Computed values

formula  symmetry  case  method  mean outward shift of the defect site's first shell of neighbours [Å]  largest shift of a host atom [Å]
cubic Fe15Co  #221  neutral iron vacancy (VFe) (site 1 of 4), 32-atom simulation cell  PBEsol  -0.062  0.062
Ge3Si7  I-4m2  neutral Si vacancy (site 1 of 4), 50-atom cell  r²SCAN  -0.132  0.157
tetragonal CoPtNi3Al5  #99  neutral cobalt-on-aluminum antisite defect (CoAl) (site 5 of 5), 40-atom simulation cell  r²SCAN  -0.009  0.030
orthorhombic InGa5P3As3  #25  neutral phosphorus-on-gallium antisite defect (PGa) (next to 3 As and 1 P), 24-atom simulation cell  r²SCAN  0.018  0.143